methylated amorphous SiO2 (a model of SiOCH), with 2.8 Si-CH3 and 1.4 OH per nm², reaction Ru(dmbd)(CO)3 → Ru(dmbd)(CO)2* + CO (Ru(dmbd)(CO)3 = tricarbonyl(2,3-dimethylbutadiene)ruthenium) at a full inhibitor layer of bis(dimethylamino)dimethylsilane (bound by SiMe2(NMe2)2 + H* → SiC4H12N* + C2H7N; 0.7 per nm²), 1.45 nm² cell | optB88-vdW//r²SCAN+rVV10 (remark: not checked against measurements; from a constrained structure, not a true saddle; one patch of a glass that a learned potential made; the constraint may raise the top; the slab may have a lower form; the true top may be higher) | ETS relative to the separated reactants 2.04 eV | reaction barrier from the adsorbed state 2.87 eV | ΔE‡ shift of the TS level by the inhibitor (inhibited − uninhibited, best site on each) 1.35 eV
bare Ru(0001) surface, reaction Hf(MeCp)2Me(OMe) → C14H19HfO* + H* (by C-H scission; Hf(MeCp)2Me(OMe) = methoxo(methyl)bis(methylcyclopentadienyl)hafnium) at a full inhibitor layer of 3-hexyne (bound by hexyne → C6H9* + ½ H2; 3.2 per nm²), supercell area of 1.57 nm² | r²SCAN+rVV10 (remark: not checked against measurements) | ETS relative to the separated reactants 1.33 eV | reaction barrier from the adsorbed state 2.06 eV | ΔE‡ shift of the TS level by the inhibitor (inhibited − uninhibited, best site on each) 3.65 eV
bare W(110) surface, reaction Hf(NEtMe)4 → Hf(NEtMe)3* + NEtMe* (Hf(NEtMe)4 = tetrakis(ethylmethylamido)hafnium) at a full inhibitor layer of butanal (bound by butanal → C4H7O* + ½ H2; 4.0 per nm²), less one molecule per cell,, supercell area of 1.48 nm² | rev-vdW-DF2//r²SCAN+rVV10 (remark: not checked against measurements; from a constrained structure, not a true saddle) | ETS relative to the separated reactants 2.78 eV | reaction barrier from the adsorbed state 3.70 eV | ΔE‡ shift of the TS level by the inhibitor (inhibited − uninhibited, best site on each) 5.48 eV
a-HfO₂ with a surface OH coverage of 6.7 per nm², reaction O-H* + HfCp2Me2 → O-Hf(C5H5)Me2* + CpH (HfCp2Me2 = bis(cyclopentadienyl)dimethylhafnium) at a full inhibitor layer of butanethiol (bound by BuSH + OH* → C4H9S* + H2O; 3.3 per nm²), supercell area of 1.19 nm² | rev-vdW-DF2//r²SCAN+rVV10 (remark: not checked against measurements; a surface atom is drawn up, over an unknown barrier; an unconfirmed saddle; one patch of a glass that a learned potential made) | ETS relative to the separated reactants 2.08 eV | reaction barrier from the adsorbed state 2.69 eV | ΔE‡ shift of the TS level by the inhibitor (inhibited − uninhibited, best site on each) 1.85 eV
a-Al₂O₃ with a surface OH coverage of 7.2 per nm², reaction O-H* + GaMe3 → O-GaMe2* + CH4 (GaMe3 = trimethylgallium) at a full inhibitor layer of aniline (bound by aniline + OH* → C6H6N* + H2O; 4.5 per nm²), supercell area of 1.11 nm² | HSE06-D3(BJ)//r²SCAN+rVV10 (remark: not checked against measurements; one patch of a glass that a learned potential made; the slab has a lower form) | ETS relative to the separated reactants 1.11 eV | reaction barrier from the adsorbed state 1.55 eV | ΔE‡ shift of the TS level by the inhibitor (inhibited − uninhibited, best site on each) 1.90 eV | energy of the adsorbed products relative to the separated reactants 0.36 eV | ΔE_rxn (separated reactants → separated products) -0.89 eV
amorphous Si₃N₄ film surface with NH₂ and NH site densities of 4.3 and 4.3 nm⁻², respectively, reaction N-H* + Hf(NMe2)4 → N-Hf(NMe2)3* + HNMe2 (Hf(NMe2)4 = tetrakis(dimethylamido)hafnium) at a full inhibitor layer of 1,2,4-triazole (bound by triazole + NH2* → C2H2N3* + NH3; 3.4 per nm²), less one molecule per cell,, supercell area of 1.16 nm² | optB88-vdW//r²SCAN+rVV10 (remark: not checked against measurements; its edge-sharing tetrahedra may be unusually reactive; one patch of a glass that a learned potential made; the slab has a lower form) | ETS relative to the separated reactants -0.29 eV | reaction barrier from the adsorbed state 1.16 eV | ΔE‡ shift of the TS level by the inhibitor (inhibited − uninhibited, best site on each) 0.65 eV | energy of the adsorbed products relative to the separated reactants -0.47 eV | ΔE_rxn (separated reactants → separated products) -0.47 eV
clean (100)-oriented TiN surface, reaction HfCl4 → HfCl3* + Cl* at a full inhibitor layer of ethanol (bound by EtOH → C2H5O* + ½ H2; 6.7 per nm²), less one molecule per cell,, supercell area of 1.78 nm² | optB88-vdW//r²SCAN+rVV10 (remark: not checked against measurements; the top may be a constrained point on the way into the layer) | ETS relative to the separated reactants -0.45 eV | ΔE‡ shift of the TS level by the inhibitor (inhibited − uninhibited, best site on each) 1.38 eV